DFT results

crystal  symmetry  case  method  remark  result
trigonal ditantalum nitride  P-31m  -  r²SCAN  -  mean Bader charge on tantalum 0.93 e; mean Bader charge on nitrogen -1.86 e
antipolar Pbca phase of ZrO2 with 12.5% cation-site Ta and 6.25% anion-site N substitution  -  zero stress, one Zr28Ta4O60N4 special quasirandom structure (SQS)  r2SCAN+rVV10  -  Bader charge of Ta (average) 2.94 e; Bader charge of Zr (average) 2.68 e; Bader charge of N (average) -1.62 e; Bader charge of O (average) -1.34 e
monoclinic Hf0.5Zr0.5O2, space group P21/c, with Ba on 6.25% and Ta on 12.5% of cation sites  -  zero stress, one Hf13Zr13Ta4Ba2O64 special quasirandom structure (SQS)  r2SCAN+rVV10  the monoclinic phase is strongly distorted  Bader charge of Ta (average) 3.02 e; Bader charge of Hf (average) 2.72 e; Bader charge of Zr (average) 2.68 e; Bader charge of Ba (average) 1.55 e; Bader charge of O (average) -1.34 e
hexagonal tantalum nitride  P-6m2  -  r²SCAN  -  mean Bader charge on tantalum 1.66 e; mean Bader charge on nitrogen -1.66 e